r2SCAN run on K2ZnTe2 (Ibam) finished: mean atomic volume = 35.7 Å3/atom
r2SCAN run on InCrGeS4 (P2/m) finished: ΔHf = -0.59 eV atom⁻¹
r2SCAN run on SrCu2As2 (P4/nmm) finished: flat-surface absorptance averaged over the solar spectrum = 49 %, plasmonic quality factor −ε1/ε2 at 800 nm = 0.84, spectral reflectance at 800 nm = 55 %, visible light transmittance of a film 10 nm thick = 56 %, difference in %R between polarizations (λ = 800 nm) = 52 points
r2SCAN run on Cu3MgS8 (C2/m) finished: mean atomic volume = 17.1 Å3/atom